{"compound": "InGaZnO4 (amorphous, bare surface)", "system": "surface Zn atom (bonded to 3 O, and to Cl of the adsorbate; 1.6 Å below the adsorbate-free surface's top heavy atom; one of 2 alike) beside reacted MoO2Cl2 (split into ClMoO2 (on Ga and O) and Cl (on Zn)), coverage 0.86 per nm²", "method": "r2SCAN ΔSCF on r2SCAN+rVV10 geometries", "remark": "its lab check passed, but had no case like this; one small patch, and a learned potential made the glass; its calibration, in a metal, may not carry over; other products may be lower", "core-level Zn 2p3/2 binding energy (from the vacuum level of the adsorbate-free surface, calibrated to one measured line) [eV]": 1027.38}
{"compound": "hydroxylated wurtzite ZnO(0001) (5.6 bridging OH/nm²)", "system": "surface Zn atom (bonded to 4 O; 1.3 Å below the adsorbate-free surface's top heavy atom; one of 4 alike) beside reacted InMe3 (split into C2H6In (on O) and CH3 (on Zn)), coverage 0.92 per nm²", "method": "PBEsol ΔSCF on r2SCAN+rVV10 geometries", "remark": "its lab check passed, but had no case like this; the slab has an unscreened polarization field; the slab's own field lowers the top's lines by roughly 0.2 eV against the substrate's; its calibration, in a metal, may not carry over; other products may be lower", "core-level Zn 2p3/2 binding energy (from the vacuum level of the adsorbate-free surface, calibrated to one measured line) [eV]": 1024.49}